Simulation summary

With PBE0-D3(BJ) on r²SCAN+rVV10 geometries, we obtain for the reaction La-O + HBr → La-Br + H-O of one molecule with one La-O bond in amorphous La2O3 (at one 2.36 Å bond picked for a low product, with the attacked La bonded to 6 O, and the leaving O to 3 La at angles of 105° and 114° to the bond) (remark: a learned potential made the glass) a calculated E_LUMO − E_HOMO at Γ for the starting cell without the molecule of 5.41 eV.